## strontium gallium aluminum telluride (SrGaAlTe4) (P4/nbm, no. 125)
DFT (LDA) results
calculated direct gap Eg,dir: 0.689 eV

## chromium aluminum silicide (Cr6AlSi) (P4/mmm, no. 123)
DFT (PBEsol) results
remark: doubtful; without LO-TO splitting
highest-frequency Γ mode without LO–TO splitting: 423 cm⁻¹